K2TeAt6 in I4/m by DFT-HSE06 -> average volume per atom 46.6 Å³ per atom
Sc3S in Cmcm, #63, ε_[010] = +1.5%, uniaxial by DFT-r2SCAN -> average volume per atom 20.3 Å³ per atom
AlCo5IrMo in Amm2, #38, -1.5% equibiaxial strain in (100) by DFT-r2SCAN -> average volume per atom 11.4 Å³ per atom
Sr2SiGeH12 in R-3m, #166, +2.4% equibiaxial strain in (0001) by DFT-PBEsol -> average volume per atom 10.1 Å³ per atom
Sn3Si3C4Ge2 in Cm, #8, +1.6% equibiaxial strain in (001) by MACE-MPA-0 (machine-learned potential) -> average volume per atom 17.0 Å³ per atom
Sn7Rh2Ca in I4/mmm, #139 by r²SCAN+rVV10 -> average volume per atom 23.0 Å³ per atom
Zn2SnGeN4 in Pmn21, +1.5% biaxial strain in the (010) plane by DFT-r2SCAN -> average volume per atom 12.6 Å³ per atom
AuF3 (gold(III) fluoride) in C2/m, #12 by rev-vdW-DF2 (remark: doubtful: it relaxed to a cell whose proportions differ from the given one's by over 8%) -> average volume per atom 15.8 Å³ per atom